Calculated properties

gas-phase abstraction Ni(EtCp)2 + CH3 → Ni(cyclo[C(CHCH3)CHCHCHCH])(EtCp) + CH4
functional: transition-state theory with Eckart tunneling on r2SCAN-D4//ωB97X-D3(BJ)
remark: not checked against measurements; spin-contaminated; part of the path wasn't followed, so the barrier may be higher
common logarithm of the high-pressure limiting rate coefficient in cm³ molecule⁻¹ s⁻¹ at 100 °C: -14.2
common logarithm of the high-pressure limiting rate coefficient in cm³ molecule⁻¹ s⁻¹ at 200 °C: -14.1
common logarithm of the high-pressure limiting rate coefficient in cm³ molecule⁻¹ s⁻¹ at 300 °C: -14.0
common logarithm of the high-pressure limiting rate coefficient in cm³ molecule⁻¹ s⁻¹ at 400 °C: -13.8

gas-phase protolytic ligand exchange between HfF<sub>4</sub> and CH<sub>3</sub>C(O)OH forming Hf(CH<sub>3</sub>C(O)O)F<sub>3</sub> and HF
functional: transition-state theory with Eckart tunneling on r2SCAN-D4//ωB97X-D3(BJ)
remark: the same calculation in ωB97M-V missed its lab check on rates; overstated, as the saddle lies below the reactants
common logarithm of the high-pressure limiting rate coefficient in cm³ molecule⁻¹ s⁻¹ at 100 °C: -10.4
common logarithm of the high-pressure limiting rate coefficient in cm³ molecule⁻¹ s⁻¹ at 200 °C: -11.0
common logarithm of the high-pressure limiting rate coefficient in cm³ molecule⁻¹ s⁻¹ at 300 °C: -11.5
common logarithm of the high-pressure limiting rate coefficient in cm³ molecule⁻¹ s⁻¹ at 400 °C: -11.9

gas-phase silylation YCp3 + SiH4 → Y(SiH3)Cp2 + CpH
functional: transition-state theory with Eckart tunneling on ωB97M-V//ωB97X-D3(BJ)
remark: not checked against measurements
common logarithm of the high-pressure limiting rate coefficient in cm³ molecule⁻¹ s⁻¹ at 100 °C: -32.2
common logarithm of the high-pressure limiting rate coefficient in cm³ molecule⁻¹ s⁻¹ at 200 °C: -28.1
common logarithm of the high-pressure limiting rate coefficient in cm³ molecule⁻¹ s⁻¹ at 300 °C: -25.4
common logarithm of the high-pressure limiting rate coefficient in cm³ molecule⁻¹ s⁻¹ at 400 °C: -23.4

the gas-phase silylation Ta(CH3O)5 + Si2H6 → Ta(CH3O)4(SiH3) + SiH3OCH3
functional: transition-state theory with Eckart tunneling on PBE0-D3(BJ)//ωB97X-D3(BJ)
remark: not checked against measurements
common logarithm of the high-pressure limiting rate coefficient in cm³ molecule⁻¹ s⁻¹ at 100 °C: -26.9
common logarithm of the high-pressure limiting rate coefficient in cm³ molecule⁻¹ s⁻¹ at 200 °C: -24.5
common logarithm of the high-pressure limiting rate coefficient in cm³ molecule⁻¹ s⁻¹ at 300 °C: -23.0
common logarithm of the high-pressure limiting rate coefficient in cm³ molecule⁻¹ s⁻¹ at 400 °C: -21.9

gas-phase ligand exchange Rh(hfac)(CO)2 + Zn(C2H5)2 → Rh(C2H5)(CO)2 + Zn(C2H5)(hfac), hfac: hexafluoroacetylacetonate
functional: transition-state theory with Eckart tunneling on ωB97M-V//ωB97X-D3(BJ)
remark: not checked against measurements
common logarithm of the high-pressure limiting rate coefficient in cm³ molecule⁻¹ s⁻¹ at 100 °C: -18.5
common logarithm of the high-pressure limiting rate coefficient in cm³ molecule⁻¹ s⁻¹ at 200 °C: -18.1
common logarithm of the high-pressure limiting rate coefficient in cm³ molecule⁻¹ s⁻¹ at 300 °C: -17.7
common logarithm of the high-pressure limiting rate coefficient in cm³ molecule⁻¹ s⁻¹ at 400 °C: -17.5

gas-phase HF oxidative addition at the rhodium center of [Rh(acac)(CO)] affording [RhH(acac)F(CO)], acac: acetylacetonate
functional: transition-state theory with Eckart tunneling on PBE0-D3(BJ)//ωB97X-D3(BJ)
remark: the same calculation in ωB97M-V missed its lab check on rates; may be far slower at low pressure
common logarithm of the high-pressure limiting rate coefficient in cm³ molecule⁻¹ s⁻¹ at 100 °C: -15.4
common logarithm of the high-pressure limiting rate coefficient in cm³ molecule⁻¹ s⁻¹ at 200 °C: -14.9
common logarithm of the high-pressure limiting rate coefficient in cm³ molecule⁻¹ s⁻¹ at 300 °C: -14.6
common logarithm of the high-pressure limiting rate coefficient in cm³ molecule⁻¹ s⁻¹ at 400 °C: -14.3

bimolecular gas-phase abstraction step GeH<sub>3</sub> + SiH<sub>2</sub>Cl<sub>2</sub> → GeH<sub>3</sub>Cl + SiH<sub>2</sub>Cl
functional: transition-state theory with Eckart tunneling on PBE0-D3(BJ)//ωB97X-D3(BJ)
common logarithm of the high-pressure limiting rate coefficient in cm³ molecule⁻¹ s⁻¹ at 100 °C: -24.3
common logarithm of the high-pressure limiting rate coefficient in cm³ molecule⁻¹ s⁻¹ at 200 °C: -22.0
common logarithm of the high-pressure limiting rate coefficient in cm³ molecule⁻¹ s⁻¹ at 300 °C: -20.4
common logarithm of the high-pressure limiting rate coefficient in cm³ molecule⁻¹ s⁻¹ at 400 °C: -19.3

gas-phase reaction Ta(OH)<sub>3</sub>Cl<sub>2</sub> + H<sub>2</sub>O → Ta(OH)<sub>4</sub>Cl + HCl
functional: transition-state theory with Eckart tunneling on CCSD(T)//ωB97X-D3(BJ)
remark: the same calculation in ωB97M-V missed its lab check on rates; its basis overbinds saddles with such heavy atoms, so the barrier is probably too low
common logarithm of the high-pressure limiting rate coefficient in cm³ molecule⁻¹ s⁻¹ at 100 °C: -14.8
common logarithm of the high-pressure limiting rate coefficient in cm³ molecule⁻¹ s⁻¹ at 200 °C: -14.5
common logarithm of the high-pressure limiting rate coefficient in cm³ molecule⁻¹ s⁻¹ at 300 °C: -14.3
common logarithm of the high-pressure limiting rate coefficient in cm³ molecule⁻¹ s⁻¹ at 400 °C: -14.1

oxidative addition reaction Pt(CH<sub>2</sub>CHCH<sub>2</sub>)<sub>2</sub> + CH<sub>3</sub>CH<sub>2</sub>I → Pt(CH<sub>2</sub>CHCH<sub>2</sub>)<sub>2</sub>(C<sub>2</sub>H<sub>5</sub>)I in the gas phase
functional: transition-state theory with Eckart tunneling on PW6B95-D3(BJ)//ωB97X-D3(BJ)
remark: the same calculation in ωB97M-V missed its lab check on rates; may be far slower at low pressure; backside and radical paths weren't searched
common logarithm of the high-pressure limiting rate coefficient in cm³ molecule⁻¹ s⁻¹ at 100 °C: -32.2
common logarithm of the high-pressure limiting rate coefficient in cm³ molecule⁻¹ s⁻¹ at 200 °C: -28.5
common logarithm of the high-pressure limiting rate coefficient in cm³ molecule⁻¹ s⁻¹ at 300 °C: -26.0
common logarithm of the high-pressure limiting rate coefficient in cm³ molecule⁻¹ s⁻¹ at 400 °C: -24.3

gas-phase protolysis Ni(dmap)2 + N2H4 → Ni(NH2NH)(dmap) + Hdmap, Hdmap: 1-dimethylamino-2-propanol, dmap: 1-dimethylamino-2-propoxide
functional: transition-state theory with Eckart tunneling on PBE0-D3(BJ)//ωB97X-D3(BJ)
remark: the same calculation in ωB97M-V missed its lab check on rates; spin-contaminated; part of the path wasn't followed, so the barrier may be higher
common logarithm of the high-pressure limiting rate coefficient in cm³ molecule⁻¹ s⁻¹ at 100 °C: -22.4
common logarithm of the high-pressure limiting rate coefficient in cm³ molecule⁻¹ s⁻¹ at 200 °C: -20.7
common logarithm of the high-pressure limiting rate coefficient in cm³ molecule⁻¹ s⁻¹ at 300 °C: -19.5
common logarithm of the high-pressure limiting rate coefficient in cm³ molecule⁻¹ s⁻¹ at 400 °C: -18.7

gas-phase ligand exchange between IrHF<sub>5</sub> and AlH<sub>3</sub> to form IrH<sub>2</sub>F<sub>4</sub> and AlH<sub>2</sub>F
functional: transition-state theory with Eckart tunneling on PBE0-D3(BJ)//ωB97X-D3(BJ)
remark: not checked against measurements; in ωB97M-V at 300 °C it's limited by collisions, so only an upper bound; needs a change of spin, so may be far slower; overstated, as the saddle lies below the reactants; a path in another spin may be far faster; strong spin-orbit coupling is left out
log10 of the second-order rate constant (cm^3 molecule^-1 s^-1) for the S = 3/2 pathway at 100 °C in the infinite-pressure limit: -9.4
log10 of the second-order rate constant (cm^3 molecule^-1 s^-1) for the S = 3/2 pathway at 200 °C in the infinite-pressure limit: -9.3
log10 of the second-order rate constant (cm^3 molecule^-1 s^-1) for the S = 3/2 pathway at 300 °C in the infinite-pressure limit: -9.3
log10 of the second-order rate constant (cm^3 molecule^-1 s^-1) for the S = 3/2 pathway at 400 °C in the infinite-pressure limit: -9.2

gas-phase protolysis Ru(CH3)Cp(CO)2 + N2H4 → Ru(NH2NH)(CH3)(CO)2 + CpH
functional: transition-state theory with Eckart tunneling on ωB97M-V//ωB97X-D3(BJ)
remark: this method missed its lab check on rates
common logarithm of the high-pressure limiting rate coefficient in cm³ molecule⁻¹ s⁻¹ at 100 °C: -30.6
common logarithm of the high-pressure limiting rate coefficient in cm³ molecule⁻¹ s⁻¹ at 200 °C: -27.3
common logarithm of the high-pressure limiting rate coefficient in cm³ molecule⁻¹ s⁻¹ at 300 °C: -25.1
common logarithm of the high-pressure limiting rate coefficient in cm³ molecule⁻¹ s⁻¹ at 400 °C: -23.6

gas-phase reaction HfCl<sub>4</sub> + CH<sub>3</sub>SH → Hf(CH<sub>3</sub>S)Cl<sub>3</sub> + HCl
functional: transition-state theory with Eckart tunneling on ωB97M-V//ωB97X-D3(BJ)
remark: this method missed its lab check on rates
common logarithm of the high-pressure limiting rate coefficient in cm³ molecule⁻¹ s⁻¹ at 100 °C: -22.9
common logarithm of the high-pressure limiting rate coefficient in cm³ molecule⁻¹ s⁻¹ at 200 °C: -21.0
common logarithm of the high-pressure limiting rate coefficient in cm³ molecule⁻¹ s⁻¹ at 300 °C: -19.7
common logarithm of the high-pressure limiting rate coefficient in cm³ molecule⁻¹ s⁻¹ at 400 °C: -18.8

the gas-phase protolysis MoBr4 + HN(CH3)2 → Mo(N(CH3)2)Br3 + HBr
functional: transition-state theory with Eckart tunneling on ωB97M-V//ωB97X-D3(BJ)
remark: this method missed its lab check on rates
common logarithm of the high-pressure limiting rate coefficient in cm³ molecule⁻¹ s⁻¹ at 100 °C: -18.2
common logarithm of the high-pressure limiting rate coefficient in cm³ molecule⁻¹ s⁻¹ at 200 °C: -17.3
common logarithm of the high-pressure limiting rate coefficient in cm³ molecule⁻¹ s⁻¹ at 300 °C: -16.7
common logarithm of the high-pressure limiting rate coefficient in cm³ molecule⁻¹ s⁻¹ at 400 °C: -16.2

gas-phase abstraction WH2Cp2 + O → WHCp2 + OH
functional: transition-state theory with Eckart tunneling on PW6B95-D3(BJ)//ωB97X-D3(BJ)
remark: not checked against measurements; in ωB97M-V at 300 °C it's limited by collisions, so only an upper bound; the pair may lose H2 instead; overstated, as the saddle lies below the reactants; the pair may be trapped as a complex; strong spin-orbit coupling is left out
common logarithm of the high-pressure limiting rate coefficient in cm³ molecule⁻¹ s⁻¹ at 100 °C: -9.2
common logarithm of the high-pressure limiting rate coefficient in cm³ molecule⁻¹ s⁻¹ at 200 °C: -9.2
common logarithm of the high-pressure limiting rate coefficient in cm³ molecule⁻¹ s⁻¹ at 300 °C: -9.2
common logarithm of the high-pressure limiting rate coefficient in cm³ molecule⁻¹ s⁻¹ at 400 °C: -9.1

gas-phase ligand exchange between NbHCl<sub>4</sub> and SiH<sub>4</sub> to form NbH<sub>2</sub>Cl<sub>3</sub> and SiH<sub>3</sub>Cl
functional: transition-state theory with Eckart tunneling on PW6B95-D3(BJ)//ωB97X-D3(BJ)
remark: not checked against measurements
common logarithm of the high-pressure limiting rate coefficient in cm³ molecule⁻¹ s⁻¹ at 100 °C: -24.8
common logarithm of the high-pressure limiting rate coefficient in cm³ molecule⁻¹ s⁻¹ at 200 °C: -22.4
common logarithm of the high-pressure limiting rate coefficient in cm³ molecule⁻¹ s⁻¹ at 300 °C: -20.8
common logarithm of the high-pressure limiting rate coefficient in cm³ molecule⁻¹ s⁻¹ at 400 °C: -19.7

the gas-phase oxidative addition RuCl2(CO)2 + CH3OH → RuH(CH3O)Cl2(CO)2
functional: transition-state theory with Eckart tunneling on ωB97M-V//ωB97X-D3(BJ)
remark: this method missed its lab check on rates; may be far slower at low pressure; the pair may be trapped as a complex
common logarithm of the high-pressure limiting rate coefficient in cm³ molecule⁻¹ s⁻¹ at 100 °C: -32.4
common logarithm of the high-pressure limiting rate coefficient in cm³ molecule⁻¹ s⁻¹ at 200 °C: -28.6
common logarithm of the high-pressure limiting rate coefficient in cm³ molecule⁻¹ s⁻¹ at 300 °C: -26.1
common logarithm of the high-pressure limiting rate coefficient in cm³ molecule⁻¹ s⁻¹ at 400 °C: -24.2

gas-phase protolytic ligand exchange between GaF<sub>3</sub> and CH<sub>3</sub>C(O)OH forming Ga(CH<sub>3</sub>C(O)O)F<sub>2</sub> and HF
functional: transition-state theory with Eckart tunneling on PW6B95-D3(BJ)//ωB97X-D3(BJ)
remark: the same calculation in ωB97M-V missed its lab check on rates; in ωB97M-V at 300 °C it's limited by collisions, so only an upper bound; overstated, as the saddle lies below the reactants
common logarithm of the high-pressure limiting rate coefficient in cm³ molecule⁻¹ s⁻¹ at 100 °C: -9.5
common logarithm of the high-pressure limiting rate coefficient in cm³ molecule⁻¹ s⁻¹ at 200 °C: -9.4
common logarithm of the high-pressure limiting rate coefficient in cm³ molecule⁻¹ s⁻¹ at 300 °C: -9.4
common logarithm of the high-pressure limiting rate coefficient in cm³ molecule⁻¹ s⁻¹ at 400 °C: -9.5

gas-phase reaction SiH<sub>2</sub>FI + HF → SiH<sub>2</sub>F<sub>2</sub> + HI
functional: transition-state theory with Eckart tunneling on CCSD(T)//ωB97X-D3(BJ)
remark: the same calculation in ωB97M-V missed its lab check on rates; its basis overbinds saddles with such heavy atoms, so the barrier is probably too low
common logarithm of the high-pressure limiting rate coefficient in cm³ molecule⁻¹ s⁻¹ at 100 °C: -26.2
common logarithm of the high-pressure limiting rate coefficient in cm³ molecule⁻¹ s⁻¹ at 200 °C: -23.4
common logarithm of the high-pressure limiting rate coefficient in cm³ molecule⁻¹ s⁻¹ at 300 °C: -21.6
common logarithm of the high-pressure limiting rate coefficient in cm³ molecule⁻¹ s⁻¹ at 400 °C: -20.2

gas-phase reaction AlH(CH<sub>3</sub>)<sub>2</sub> + CH<sub>3</sub>CH<sub>2</sub>OH → AlH(CH<sub>3</sub>CH<sub>2</sub>O)(CH<sub>3</sub>) + CH<sub>4</sub>
functional: transition-state theory with Eckart tunneling on PBE0-D3(BJ)//ωB97X-D3(BJ)
remark: the same calculation in ωB97M-V missed its lab check on rates; overstated, as the saddle lies below the reactants
common logarithm of the high-pressure limiting rate coefficient in cm³ molecule⁻¹ s⁻¹ at 100 °C: -11.2
common logarithm of the high-pressure limiting rate coefficient in cm³ molecule⁻¹ s⁻¹ at 200 °C: -11.9
common logarithm of the high-pressure limiting rate coefficient in cm³ molecule⁻¹ s⁻¹ at 300 °C: -12.4
common logarithm of the high-pressure limiting rate coefficient in cm³ molecule⁻¹ s⁻¹ at 400 °C: -12.7

gas-phase reaction MoH<sub>2</sub>(O)Cl<sub>2</sub> + H<sub>2</sub> → MoH<sub>3</sub>(O)Cl + HCl
functional: transition-state theory with Eckart tunneling on ωB97M-V//ωB97X-D3(BJ) (ωB97X-V for some structures)
remark: this method missed its lab check on rates
common logarithm of the high-pressure limiting rate coefficient in cm³ molecule⁻¹ s⁻¹ at 100 °C: -31.2
common logarithm of the high-pressure limiting rate coefficient in cm³ molecule⁻¹ s⁻¹ at 200 °C: -27.2
common logarithm of the high-pressure limiting rate coefficient in cm³ molecule⁻¹ s⁻¹ at 300 °C: -24.6
common logarithm of the high-pressure limiting rate coefficient in cm³ molecule⁻¹ s⁻¹ at 400 °C: -22.7

gas-phase reaction Ta(CH<sub>3</sub>)<sub>3</sub>Cl<sub>2</sub> + CH<sub>3</sub>CH<sub>2</sub>OH → Ta(CH<sub>3</sub>CH<sub>2</sub>O)(CH<sub>3</sub>)<sub>2</sub>Cl<sub>2</sub> + CH<sub>4</sub>
functional: transition-state theory with Eckart tunneling on ωB97M-V//ωB97X-D3(BJ)
remark: this method missed its lab check on rates
common logarithm of the high-pressure limiting rate coefficient in cm³ molecule⁻¹ s⁻¹ at 100 °C: -19.5
common logarithm of the high-pressure limiting rate coefficient in cm³ molecule⁻¹ s⁻¹ at 200 °C: -18.7
common logarithm of the high-pressure limiting rate coefficient in cm³ molecule⁻¹ s⁻¹ at 300 °C: -18.2
common logarithm of the high-pressure limiting rate coefficient in cm³ molecule⁻¹ s⁻¹ at 400 °C: -17.7

gas-phase ligand exchange Ru(CH3)Cp(CO)2 + SiH3N(CH3)2 → Ru(N(CH3)2)Cp(CO)2 + SiH3CH3
functional: transition-state theory with Eckart tunneling on PW6B95-D3(BJ)//ωB97X-D3(BJ)
remark: not checked against measurements
common logarithm of the high-pressure limiting rate coefficient in cm³ molecule⁻¹ s⁻¹ at 100 °C: -50.7
common logarithm of the high-pressure limiting rate coefficient in cm³ molecule⁻¹ s⁻¹ at 200 °C: -43.5
common logarithm of the high-pressure limiting rate coefficient in cm³ molecule⁻¹ s⁻¹ at 300 °C: -38.8
common logarithm of the high-pressure limiting rate coefficient in cm³ molecule⁻¹ s⁻¹ at 400 °C: -35.5

gas-phase ligand exchange Mo(CH2CHCH2)Cp(CO)2 + SiH3N(CH3)2 → Mo(N(CH3)2)Cp(CO)2 + SiH3CH2CHCH2
functional: transition-state theory with Eckart tunneling on PW6B95-D3(BJ)//ωB97X-D3(BJ)
remark: not checked against measurements; a lower saddle may exist
common logarithm of the high-pressure limiting rate coefficient in cm³ molecule⁻¹ s⁻¹ at 100 °C: -43.3
common logarithm of the high-pressure limiting rate coefficient in cm³ molecule⁻¹ s⁻¹ at 200 °C: -37.7
common logarithm of the high-pressure limiting rate coefficient in cm³ molecule⁻¹ s⁻¹ at 300 °C: -34.1
common logarithm of the high-pressure limiting rate coefficient in cm³ molecule⁻¹ s⁻¹ at 400 °C: -31.5

gas-phase abstraction Ru(cymene)(chd) + OH → Ru(cyclo[CH2CHCHCHCHCH])(cymene) + H2O, chd: 1,3-cyclohexadiene, cymene: p-cymene
functional: transition-state theory with Eckart tunneling on ωB97M-V//ωB97X-D3(BJ)
remark: not checked against measurements; overstated, as the saddle lies below the reactants
common logarithm of the high-pressure limiting rate coefficient in cm³ molecule⁻¹ s⁻¹ at 100 °C: -11.9
common logarithm of the high-pressure limiting rate coefficient in cm³ molecule⁻¹ s⁻¹ at 200 °C: -12.2
common logarithm of the high-pressure limiting rate coefficient in cm³ molecule⁻¹ s⁻¹ at 300 °C: -12.3
common logarithm of the high-pressure limiting rate coefficient in cm³ molecule⁻¹ s⁻¹ at 400 °C: -12.4

bimolecular gas-phase abstraction step CF<sub>3</sub> + Sn(CH<sub>3</sub>)<sub>4</sub> → CHF<sub>3</sub> + Sn(CH<sub>2</sub>)(CH<sub>3</sub>)<sub>3</sub>
functional: transition-state theory with Eckart tunneling on ωB97M-V//ωB97X-D3(BJ)
common logarithm of the high-pressure limiting rate coefficient in cm³ molecule⁻¹ s⁻¹ at 100 °C: -17.3
common logarithm of the high-pressure limiting rate coefficient in cm³ molecule⁻¹ s⁻¹ at 200 °C: -16.6
common logarithm of the high-pressure limiting rate coefficient in cm³ molecule⁻¹ s⁻¹ at 300 °C: -16.1
common logarithm of the high-pressure limiting rate coefficient in cm³ molecule⁻¹ s⁻¹ at 400 °C: -15.7

gas-phase reaction EtCpRh(CO)2 + PH<sub>3</sub> → Rh(PH<sub>2</sub>)(CO)<sub>2</sub> + EtCpH, EtCpH: 1-ethylcyclopentadiene
functional: transition-state theory with Eckart tunneling on PBE0-D3(BJ)//ωB97X-D3(BJ)
remark: the same calculation in ωB97M-V missed its lab check on rates
common logarithm of the high-pressure limiting rate coefficient in cm³ molecule⁻¹ s⁻¹ at 100 °C: -25.9
common logarithm of the high-pressure limiting rate coefficient in cm³ molecule⁻¹ s⁻¹ at 200 °C: -22.1
common logarithm of the high-pressure limiting rate coefficient in cm³ molecule⁻¹ s⁻¹ at 300 °C: -20.4
common logarithm of the high-pressure limiting rate coefficient in cm³ molecule⁻¹ s⁻¹ at 400 °C: -19.3

the gas-phase ligand exchange W(CH3)3Br2 + Al(CH3)3 → W(CH3)4Br + Al(CH3)2Br
functional: transition-state theory with Eckart tunneling on r2SCAN-D4//ωB97X-D3(BJ)
remark: not checked against measurements; overstated, as the saddle lies below the reactants; strong spin-orbit coupling is left out
common logarithm of the high-pressure limiting rate coefficient in cm³ molecule⁻¹ s⁻¹ at 100 °C: -15.1
common logarithm of the high-pressure limiting rate coefficient in cm³ molecule⁻¹ s⁻¹ at 200 °C: -15.1
common logarithm of the high-pressure limiting rate coefficient in cm³ molecule⁻¹ s⁻¹ at 300 °C: -15.1
common logarithm of the high-pressure limiting rate coefficient in cm³ molecule⁻¹ s⁻¹ at 400 °C: -15.0

the gas-phase insertion SiF4 + SiF2 → SiF3SiF3
functional: transition-state theory with Eckart tunneling on PW6B95-D3(BJ)//ωB97X-D3(BJ)
remark: the same calculation in ωB97M-V missed its lab check on rates; may be far slower at low pressure
common logarithm of the high-pressure limiting rate coefficient in cm³ molecule⁻¹ s⁻¹ at 100 °C: -24.6
common logarithm of the high-pressure limiting rate coefficient in cm³ molecule⁻¹ s⁻¹ at 200 °C: -22.3
common logarithm of the high-pressure limiting rate coefficient in cm³ molecule⁻¹ s⁻¹ at 300 °C: -20.8
common logarithm of the high-pressure limiting rate coefficient in cm³ molecule⁻¹ s⁻¹ at 400 °C: -19.7

the gas-phase ligand exchange Ti(CH3)Cl3 + SiH2I2 → TiCl3I + SiH2ICH3
functional: transition-state theory with Eckart tunneling on PBE0-D3(BJ)//ωB97X-D3(BJ)
remark: not checked against measurements
common logarithm of the high-pressure limiting rate coefficient in cm³ molecule⁻¹ s⁻¹ at 100 °C: -29.5
common logarithm of the high-pressure limiting rate coefficient in cm³ molecule⁻¹ s⁻¹ at 200 °C: -26.8
common logarithm of the high-pressure limiting rate coefficient in cm³ molecule⁻¹ s⁻¹ at 300 °C: -25.0
common logarithm of the high-pressure limiting rate coefficient in cm³ molecule⁻¹ s⁻¹ at 400 °C: -23.7

gas-phase abstraction Cu(P(CH3)3)(acac) + OH → Cu(CH3C(O)CHC(CH2)O)(P(CH3)3) + H2O, acac: acetylacetonate
functional: transition-state theory with Eckart tunneling on PBE0-D3(BJ)//ωB97X-D3(BJ)
remark: not checked against measurements
common logarithm of the high-pressure limiting rate coefficient in cm³ molecule⁻¹ s⁻¹ at 100 °C: -10.4
common logarithm of the high-pressure limiting rate coefficient in cm³ molecule⁻¹ s⁻¹ at 200 °C: -11.0
common logarithm of the high-pressure limiting rate coefficient in cm³ molecule⁻¹ s⁻¹ at 300 °C: -11.3
common logarithm of the high-pressure limiting rate coefficient in cm³ molecule⁻¹ s⁻¹ at 400 °C: -11.5

insertion reaction RhH(CO)<sub>4</sub> + GeH<sub>2</sub> → Rh(GeH<sub>3</sub>)(CO)<sub>4</sub> in the gas phase
functional: transition-state theory with Eckart tunneling on ωB97M-V//ωB97X-D3(BJ)
remark: this method missed its lab check on rates; a lower saddle may exist; overstated, as the saddle lies below the reactants; may be far slower at low pressure
common logarithm of the high-pressure limiting rate coefficient in cm³ molecule⁻¹ s⁻¹ at 100 °C: -11.8
common logarithm of the high-pressure limiting rate coefficient in cm³ molecule⁻¹ s⁻¹ at 200 °C: -12.2
common logarithm of the high-pressure limiting rate coefficient in cm³ molecule⁻¹ s⁻¹ at 300 °C: -12.4
common logarithm of the high-pressure limiting rate coefficient in cm³ molecule⁻¹ s⁻¹ at 400 °C: -12.5